- ZrNb2ReS8 (P3m1, No. 156), +1.6% biaxial strain in (0001), no Poisson relaxation: v2-sregTM DOS near EF (about ±0.4 eV) 0.604 states/eV per atom, spin polarisation near the Fermi level 0.13 %, max. atomic spin moment ms 0.246 Bohr magnetons
- ZrCoNiGa (Imm2, No. 44): PBEsol DOS near EF (about ±0.4 eV) 0.850 states/eV per atom, spin polarisation near the Fermi level -2.93 %, max. atomic spin moment ms 0.230 Bohr magnetons
- Hf2SnPtTe8 (P3m1): r2SCAN DOS near EF (about ±0.4 eV) 0.268 states/eV per atom
- SrNi2Si2 (I4/mmm): HSE03 DOS near EF (about ±0.4 eV) 0.456 states/eV per atom
- RuCo2NiSi8 (P4/mmm, No. 123), (001)-plane biaxial strain: +1%: r2SCAN (remark: doubtful) DOS near EF (about ±0.4 eV) 0.331 states/eV per atom
- YZrAs2 (C2/m): PBEsol DOS near EF (about ±0.4 eV) 0.398 states/eV per atom, ω_max(Γ) of the simulation cell 239.3 1/cm
- NbVN2 (Pmm2, No. 25), (3,3) superlattice: HSE06 DOS near EF (about ±0.4 eV) 0.090 states/eV per atom
- rutile vanadium(IV) oxide (P42/mnm, No. 136): LDA DOS near EF (about ±0.4 eV) 0.604 states/eV per atom, spin polarisation near the Fermi level 61.44 %, max. atomic spin moment ms 0.961 Bohr magnetons
- Zr4SiGe (I422, No. 97): optB86b-vdW DOS near EF (about ±0.4 eV) 0.577 states/eV per atom, mixing energy relative to Zr2Si and Zr2Ge in the I4/mcm structure 2.909 meV/atom
- Cu2HgGeTe3Se (Cm, No. 8): r2SCAN DOS near EF (about ±0.4 eV) 0.123 states/eV per atom, ω_max(Γ) of the simulation cell 235.1 1/cm
- La2Ag6AlGa3 (P-6m2, No. 187), in the unit cell of Sr2Ag6AlGa3: r²SCAN+SOC DOS near EF (about ±0.4 eV) 0.534 states/eV per atom
- WSnSe3Te (P3m1, No. 156): rVV10 DOS near EF (about ±0.4 eV) 0.388 states/eV per atom